Calculated properties

Calculations on BaV2PdO8 [P-3] (+2% biaxial strain in the (11-20) plane, other dimensions held) with DFT-PBEsol yield a static relative permittivity of 15.

With DFT-r2SCAN, we obtain for Heusler Co2MnGa (uniaxial [111] strain of +4.5%, laterally clamped) a DOS near EF (about ±0.2 eV) of 0.891 states/eV per atom, an avg. Fermi velocity vF of 2.260 10⁵ m/s, a DOS spin polarization near EF of -15.68 %, a maximum site-projected spin moment of 3.138 Bohr magnetons, a strain energy of 25.00 meV atom⁻¹ and a uniaxial stress (tension positive) of 13.68 GPa. In the lab, unstrained Co2MnGa (L21, Fm-3m) shows an ordered moment of 3 μB (for Mn).

Calculations on In2Ga2NAs3 [Cm, No. 8] with PET-OMAD-S (machine-learned potential) yield a lowest zone-centre optic mode frequency (negative when imaginary) of 40.34 1/cm.

With DFT-PBEsol, we obtain for Ti3Cu2 [I4/mmm, No. 139] (at the lattice parameters of Zr3Cu2) a lowest zone-centre optic mode frequency (negative when imaginary) of 108.8 1/cm.

With rigid-ion Morse (force field), we obtain for thortveitite-type Sc2Ge2O7 [C2/m] (-0.75% biaxial strain in the (100) plane) a strain energy of 1.161 meV atom⁻¹ and an average in-plane normal stress (+ tensile, − compressive) of -1.996 GPa.

Calculations on BiInTe3 [P21/m, No. 11] with DFT-PBEsol (remark: without LO-TO splitting) yield a maximum zone-center phonon frequency (no LO-TO splitting) of 186 1/cm.

Calculations on GdSeF [P4/nmm, No. 129] with SevenNet-l3i5+D3(BJ) (machine-learned potential) yield a polycrystalline shear modulus in the Voigt-Reuss-Hill approximation of 45.10 GPa, a Young's modulus (Voigt–Reuss–Hill average) of 117.8 GPa, a c11 of 153.3 GPa, a c12 of 83.37 GPa, a c13 of 71.16 GPa and a c33 of 151.0 GPa.

With vdW-DF3-opt1, we obtain for Ba2AuSb [Amm2, No. 38] a DOS near EF (about ±0.2 eV) of 0.345 states/eV per atom, an avg. Fermi velocity vF of 2.343 10⁵ m/s and a structural energy difference relative to the Fm-3m form of 77.22 meV atom⁻¹.

Calculations on Pb6S2TeSe3 [Cm, No. 8] with PET-OMat-S (machine-learned potential) yield a bulk modulus K of 45 GPa.

Calculations on Zr2SiGeO8 [I-4m2, No. 119] (under biaxial strain of +2% in the (110) plane) with r2SCANh yield a computed smallest valence-to-conduction band gap at the same k-point of 6.265 eV.

Calculations on RbAuClF2 [C2/m, No. 12] with MGGAC yield a computed VBM–CBM gap of 1.7 eV.

Calculations on CuAg3Br4 [P-43m, No. 215] with DFT (LDA) yield an atomic volume of 26 Å³/atom.